{"compound": "CsCuO", "space_group": "#62", "system": "(301) surface plane", "method": "r2SCAN+U", "surface energy γ [J/m^2]": 0.3}
{"compound": "Nb₄BAs₃", "space_group": "#194", "system": "(112̄2) surface plane", "method": "GGA-PBEsol", "surface energy γ [J/m^2]": 2.6}
{"compound": "Cs₄GaAlSb₂Te₂", "space_group": "#5", "system": "(100) surface plane", "method": "r²SCAN", "surface energy γ [J/m^2]": 0.1}
{"compound": "BaPdO3", "space_group": "P63cm", "system": "(21-30) surface", "method": "r²SCAN", "surface energy γ [J/m^2]": 0.7}
{"compound": "BP7O10N6", "space_group": "P1", "system": "(110) surface", "method": "r²SCAN", "remark": "may be polar", "surface energy γ [J/m^2]": 1.2}
{"compound": "Sc2SiBSe", "space_group": "P-6m2", "system": "(0001) surface", "method": "r²SCAN", "surface energy γ [J/m^2]": 1.3}
{"compound": "LiNi2P2", "space_group": "I4/mmm", "system": "(102) surface, no spin", "method": "r²SCAN", "surface energy γ [J/m^2]": 1.0}
{"compound": "Hg2MoO4", "space_group": "P21/c", "system": "(101) surface", "method": "r²SCAN", "surface energy γ [J/m^2]": 0.3}
{"compound": "SiPF₇", "space_group": "#1", "system": "(111) surface plane", "method": "r2SCAN+rVV10", "surface energy γ [J/m^2]": 0.1}
{"compound": "ScHfB₄", "space_group": "#71", "system": "(011) surface plane", "method": "GGA-PBEsol", "surface energy γ [J/m^2]": 3.1}
{"compound": "hauerite (MnS₂)", "space_group": "#205", "system": "(100) surface plane", "method": "r²SCAN", "surface energy γ [J/m^2]": 0.4}
{"compound": "chalcopyrite CdSnP₂", "space_group": "#122", "system": "(100) surface plane", "method": "r²SCAN", "surface energy γ [J/m^2]": 0.7}
{"compound": "α-Co", "space_group": "#194", "system": "(101̄1) surface plane", "method": "r²SCAN", "surface energy γ [J/m^2]": 2.5, "experiment": "Co (β (HCP), P63/mmc): mean surface energy 2.1 J/m²"}
{"compound": "RbZn2Sb2", "space_group": "P-3m1", "system": "(10-10) surface", "method": "r²SCAN", "surface energy γ [J/m^2]": 0.3}
{"compound": "CaBi₂O₆", "space_group": "#162", "system": "(112̄1) surface plane", "method": "r²SCAN", "surface energy γ [J/m^2]": 0.8}
{"compound": "Fe3Ni", "space_group": "Pm-3n", "system": "(111) surface", "method": "r²SCAN", "surface energy γ [J/m^2]": 2.4}